DFT results

We ran ωB97M-V/SMD//B3LYP-D4 with 12 explicit outer waters on the aqueous equilibrium [SnF5(H2O)]⁻ + F⁻ ⇌ [SnF6]²⁻ + H2O (remark: this method missed its lab check; the method's mean absolute error on like measurements is 1.8 log units) and found that its log10 of the binding constant at 25 °C is 0.8 and its standard Gibbs energy of reaction at 25 °C is -4.8 kJ/mol. When perovskite SrTiO3 with 2 Y for Sr and 1 Sr vacancy in 8 formula units (lowest arrangement found, stress-free, space group Pmm2) is calculated with HSE06 on r²SCAN+rVV10 geometries (remark: not checked against measurements), the theoretical band gap is 3.47 eV. When an O atom (bonded to 3 Hf at 2.04 to 2.16 Å; 4.8 Å into the amorphous HfO2 from the electrode's outer plane) in a stack of amorphous HfO2 sandwiched between two Pt(111) electrodes is calculated with PBEsol ΔSCF on r²SCAN geometries (remark: atoms' shifts narrowly missed their lab check; one small model of the interface; the stack has a lower, rebuilt form; the oxide's binding energies are probably too high), the core-level O 1s binding energy (from the Fermi level, calibrated to one measured line) is 530.08 eV. We ran r²SCAN+rVV10 on the 180° polarization domain wall on (10-10) in wurtzite-structure MgS (IDB* zigzag inversion domain boundary, +3% biaxial strain perpendicular to the c axis) (remark: not checked against measurements) and found that its wall energy is 67.1 mJ/m², its barrier for the whole wall to move one step is 120.4 mJ/m², its field that removes the barrier for the whole wall to move at 0 K is 14 MV/cm and its change in polarization across the wall is 94.7 μC/cm².